First-principles data

formula & space group & theory & result \\
\hline
monoclinic AlB$_{3}$C$_{3}$ & No. 12 & DFT-r2SCAN & density 2.55 g cm⁻³; E$_{hull}$ (compound itself excluded from the hull) 63 meV per atom; E$_{coh}$ 6.50 eV atom⁻¹ \\
tetragonal intermetallic V$_{11}$Mn$_{8}$Al$_{5}$ & No. 123 & r2SCAN+DMFT at 600 K with a fixed double counting, paramagnetic & E$_{g}$ (DMFT, paramagnetic) 0.0 eV; largest equal-time local moment along one axis in DMFT 2.27 μ_B; largest long-time local moment (z component, paramagnetic DMFT) 1.12 μ_B \\